rhombohedral LiLaP2Se6 in R3 | r2SCAN+D4 | density 4.28 g/cm³ | decomposition energy ΔE_d (compound minus competing phases) -1 meV per atom
corundum-type indium(III) oxide | r2SCAN | density 7.23 g/cm³ | decomposition energy ΔE_d (compound minus competing phases) 21 meV per atom | E_coh 4.49 eV per atom [measured: density 7.3115 g/cm³ (α, corundum); In2O3 (Ia-3): cohesive energy 4.46 eV per atom (heats of formation)]
orthorhombic CuHgTeI in Pmma | r2SCAN+rVV10 | density 7.00 g/cm³ | E_coh 2.39 eV per atom
trigonal NaCoFeF6 in P312 | r2SCAN+U | density 3.72 g/cm³ | decomposition energy ΔE_d (compound minus competing phases) 13 meV per atom